Simulation summary

- NaKMnF4 in I4mm: PBEsol+U V/N 15 Å³ per atom